First-principles data

Crystal	Space group	Method	N(E) within ~0.4 eV of EF [states/eV per atom]
orthorhombic Pt3NiCuAl7	Amm2, no. 38	HSE03	0.297
cubic ScPd	Pm-3m, no. 221	DFT-HSE06	0.478